Calculated properties

A C atom (in a molecule with no bond to the surface; bonded to 2 H, N and C; one of 2 alike) of intact adsorbed SiMe3(NEt2) on a-Al2O3 with OH coverage of 7.2 nm⁻² (adsorption density 0.90 nm⁻²) was studied in HSE06 ΔSCF on r²SCAN+rVV10 geometries (remark: its lab check passed, but had no case like this; one small patch, and a learned potential made the glass; the surface is metastable, as it has a lower form), where its binding energy E_b of the carbon 1s level with respect to the vacuum level of the surface without adsorbates (calibrated to one measured line) equals 290.78 eV.

Within HSE06 ΔSCF on r²SCAN+rVV10 geometries, a C atom (in C7H11NTi; bonded to 3 H and N; one of 2 alike) of the adsorbed product of the step O-H* + O-Ti(C5H5)(NMe2)2* → (O)2Ti(C5H5)(NMe2)* + HNMe2 (earlier: TiCp(NMe2)3 binds at O-H and loses NMe2 as HNMe2) on hydroxylated anatase TiO2(001) at a terminal OH coverage of 4.7 nm⁻² (adsorption density 0.78 nm⁻²) (remark: its lab check passed, but had no case like this; the real surface's full reconstruction is left out; the product may have lower forms) is found to have a binding energy E_b of the carbon 1s level with respect to the vacuum level of the surface without adsorbates (calibrated to one measured line) of 290.64 eV.

Within HSE06 ΔSCF on r²SCAN+rVV10 geometries, a C atom (in C6H14O3V; bonded to H, O and 2 C; one of 2 alike) of the adsorbed product of the step O-H* + VO(OiPr)3 → O-VO(OiPr)2* + iPrOH on monoclinic HfO2(-111) hydroxylated to 2.3 bridged and 2.3 terminal OH groups/nm² (adsorption density 0.76 nm⁻²) (remark: its lab check passed, but had no case like this; the product may have lower forms) is found to have a binding energy E_b of the carbon 1s level with respect to the vacuum level of the surface without adsorbates (calibrated to one measured line) of 291.30 eV.

Within r²SCAN ΔSCF on r²SCAN+rVV10 geometries, a C atom (bonded to 2 C and N, and to Cu of the surface) of intact adsorbed aniline on adsorbate-free Cu(100) (adsorption density 0.99 nm⁻²) (remark: its lab check passed, but had no case like this) is found to have a C 1s core-level binding energy (CLBE, Fermi-level reference, aligned to one measured peak) of 285.84 eV.

A C atom (in a molecule with no bond to the surface; bonded to O and 3 C; C-O 1.42 Å, C-C 1.53 Å) of intact adsorbed Hf(OtBu)4 on β-Si3N4 (0001) with surface densities of 6.0 nm⁻² for NH2 and 6.0 nm⁻² for NH (adsorption density 0.67 nm⁻²) was studied in PBEsol ΔSCF on r²SCAN+rVV10 geometries (remark: its lab check passed, but had no case like this), where its binding energy E_b of the carbon 1s level with respect to the vacuum level of the surface without adsorbates (calibrated to one measured line) equals 291.74 eV.

Within PBEsol ΔSCF on r²SCAN+rVV10 geometries, a C atom (in C5H13InNO; bonded to 2 H and 2 C) of the adsorbed product of the step O-InMe(dmp)* + H2O → O-In(OH)(dmp)* + CH4 (earlier: InMe2(dmp) binds at O-H and loses Me as CH4; dmp = 3-dimethylaminopropyl) on (0001)-oriented wurtzite-phase ZnO, surface-hydroxylated to 5.6 bridging OH groups/nm² (adsorption density 0.92 nm⁻²) (remark: its lab check passed, but had no case like this; the slab has an unscreened polarization field; the slab's own field lowers the top's lines by roughly 0.2 eV against the substrate's; the product may have lower forms) is found to have a binding energy E_b of the carbon 1s level with respect to the vacuum level of the surface without adsorbates (calibrated to one measured line) of 288.79 eV.

A C atom (bonded to 3 H and C; one of 4 alike) of intact adsorbed Zr(NEtMe)4 on amorphous SiO2 after drying, with 1.4 free OH/nm² and exposed, strained Si centers (adsorption density 0.69 nm⁻²) was studied in PBEsol ΔSCF on r²SCAN+rVV10 geometries (remark: its lab check passed, but had no case like this; one small patch, and a learned potential made the glass; the surface is metastable, as it has a lower form; at best metastable, as a reacted form is lower), where its binding energy E_b of the carbon 1s level with respect to the vacuum level of the surface without adsorbates (calibrated to one measured line) equals 290.12 eV.

A C atom (bonded to 3 H and Si; one of 3 alike) of intact adsorbed SiMe3(NMe2) on a-Ta2O5 with OH coverage of 4.7 nm⁻² (adsorption density 0.79 nm⁻²) was studied in PBEsol ΔSCF on r²SCAN+rVV10 geometries (remark: its lab check passed, but had no case like this; one small patch, and a learned potential made the glass; the surface is metastable, as it has a lower form; at best metastable, as a reacted form is lower), where its binding energy E_b of the carbon 1s level with respect to the vacuum level of the surface without adsorbates (calibrated to one measured line) equals 288.74 eV.

A C atom (bonded to H and 2 C, and to Ga of the surface; one of 2 alike) of intact adsorbed MgCp2 on pristine GaN (10-10) facet (adsorption density 1.01 nm⁻²) was studied in r²SCAN ΔSCF on r²SCAN+rVV10 geometries (remark: its lab check passed, but had no case like this; partly dissociated, with a bond stretched by over 18%), where its binding energy E_b of the carbon 1s level with respect to the vacuum level of the surface without adsorbates (calibrated to one measured line) equals 289.34 eV.